With r2SCAN, we obtain for Y6As2P3Se [C2/m] an interband contribution to ε_2 at 0.5 eV of 1.0, an interband contribution to ε_2 at 0.75 eV of 0.31, an interband contribution to ε_2 at 1 eV of 0.26, an interband contribution to ε_2 at 1.25 eV of 0.28, an interband contribution to ε_2 at 1.5 eV of 1.8 and an interband contribution to ε_2 at 2 eV of 7.3. With r2SCAN, we obtain for Sc2TiZnO [P4/mmm] a stiffness coefficient c11 of 217 GPa, a stiffness coefficient c12 of 40.1 GPa, a stiffness coefficient c13 of 91.8 GPa, a stiffness coefficient c33 of 170 GPa, a stiffness coefficient c44 of 74.3 GPa and a stiffness coefficient c66 of 78.2 GPa. Calculations on ZrNiCuAl [F-43m] with r2SCAN yield a colour parameter L* of 70, a redness (a*) of 6, a CIE b* of -4 and a CIE 1976 a,b chroma of 7. With r2SCAN, we obtain for V2S3 [C2/c] a first-neighbor distance r(V–S) of 2.34 Å. With r2SCAN, we obtain for KMo2SbO8 [P-1] a K/G of 1.50, a longitudinal sound velocity of 3.55 km s⁻¹, a S-wave velocity V_S of 2.11 km s⁻¹, a v_m of 2.33 km s⁻¹, a T_D of 278 K and an amorphous limit of the lattice thermal conductivity of 0.69 W/mK. With r2SCAN, we obtain for Ho3Cu4Sn4 [Immm] a spectral reflectance R(λ) at 450 nm of 49 %, a spectral reflectance R(λ) at 550 nm of 48 %, a spectral reflectance R(λ) at 633 nm of 48 % and a spectral reflectance R(λ) at 650 nm of 49 %. Calculations on Ca3Ni2Zn2Sb4 [P-3m1] with r2SCAN yield a Ca 3d PDOS at E_F (states/eV/Ca atom) of 0.18, a Ni 3d PDOS at E_F (states/eV/Ni atom) of 1.05, a Zn 3d PDOS at E_F (states/eV/Zn atom) of 0.010, a Sb 5s PDOS at E_F (states/eV/Sb atom) of 0.008 and a Sb 5p PDOS at E_F (states/eV/Sb atom) of 0.41. Calculations on Rb2TiCl4 [I4/mmm] with r²SCAN+U+rVV10 yield an in-plane (ab) electron effective mass of 4.2 mₑ and an effective mass of electrons along the crystallographic c axis of 5.4 mₑ.